Simulation summary

gaseous GeH2(OMe)2⁻, doublet, anion of: dimethoxygermane
functional: ωB97X-D3(BJ)
remark: the ion is at best metastable
length of the shortest bond between central Ge and ligand H: 1.558 Å
longest Ge–H distance from the central atom to a ligand: 1.583 Å
distance from central Ge to ligand O: 1.954 Å
angle subtended at Ge by two H atoms: 112 degrees
θ_min(H–Ge–O): 91 degrees
largest hydrogen–germanium–oxygen bond angle: 94 degrees

gaseous GeH2(OMe2)⁻, doublet, in loosely held pieces, anion of: (dimethyl ether)dihydridogermanium
functional: ωB97X-D3(BJ)
closest Ge-H distance: 1.618 Å
germanium–oxygen distance: 4.857 Å